Formula & Symmetry & System & Functional & WF [eV] \\
\hline
PtB & P6$_3$/mmc & (10$\bar{1}$1) surface plane & r2SCAN meta-GGA & 5.5 \\
Fe3Zn & Fm-3m & (311) surface & r2SCAN meta-GGA & 4.0 \\
GeSiB$_6$ & Imma & (010) surface plane & r2SCAN meta-GGA & 4.3 \\
V3W6Mo2 & C2/m & (510) surface & r2SCAN meta-GGA & 4.2 \\
NaPd$_3$H$_4$ & Pbam & (010) surface plane & r2SCAN meta-GGA & 3.2 \\
Sc$_2$NbB$_5$ & Cmcm & (010) surface plane & r2SCAN meta-GGA & 3.1 \\
WRu & P4/mmm & (201) surface plane & r2SCAN meta-GGA & 4.5 \\
ReAsSe & Pmn21 & (110) surface & r²SCAN+rVV10 & 4.9 \\
Pt$_2$B & R$\bar{3}$m & (02$\bar{2}$1) surface plane & r²SCAN+rVV10 & 5.5 \\
SrAl3 & Cmcm & (001) surface & r2SCAN meta-GGA & 3.6 \\
CsIn$_2$Sb$_2$ & P$\bar{3}$m1 & (20$\bar{2}$1) surface plane & r²SCAN+rVV10 & 3.1 \\
Sc$_4$As$_3$Te & P6$_3$/mmc & (0001) surface plane & r2SCAN meta-GGA & 4.5 \\
MgPt2Be2 & P42/mnm & (210) surface & GGA-PBEsol & 4.0 \\
CaPtSi & P213 & (110) surface & r2SCAN meta-GGA & 2.9 \\
NiBeSi & Pnma & (100) surface plane, NM calculation & GGA-PBEsol & 4.6 \\
RuBe$_3$ & P2$_1$/c & (101) surface plane & r2SCAN meta-GGA & 4.8 \\